First-principles data

formula	symmetry	method	result
Nb4Mo2SiGe3	Amm2	r²SCAN	average distance from Ge to its 9 nearest neighbors 2.650 Å
Pt2Ti4Si3Ge	Amm2	r²SCAN	average distance from Ge to its 9 nearest neighbors 2.605 Å
Ni3RuSiGe	Pm	r²SCAN	average distance from Ge to its 9 nearest neighbors 2.437 Å; average distance from Si to its 9 nearest neighbors 2.384 Å
TiHf2Ge2	C2/m	r²SCAN	average distance from Ge to its 9 nearest neighbors 2.764 Å
Nb4W2SiGe3	Amm2	r²SCAN	average distance from Ge to its 9 nearest neighbors 2.648 Å